Computed values

CuGaAsCl in I212121 by PET-OMAD-S (machine-learned potential) -> minimum optical phonon frequency ω_min at the Γ point (imaginary modes negative) 38.71 cm-1
C3 Pb1 Si2 in Imm2 by PBEsol -> minimum optical phonon frequency ω_min at the Γ point (imaginary modes negative) 157.9 cm-1
Cd1 Mn1 S2 in P-3m1 by PBEsol (remark: not the ground state) -> minimum optical phonon frequency ω_min at the Γ point (imaginary modes negative) 73.68 cm-1
Cd1 Ga2 O6 Sn1 in P-6m2 by MACE-MPA-0 (machine-learned potential) -> minimum optical phonon frequency ω_min at the Γ point (imaginary modes negative) -204.0 cm-1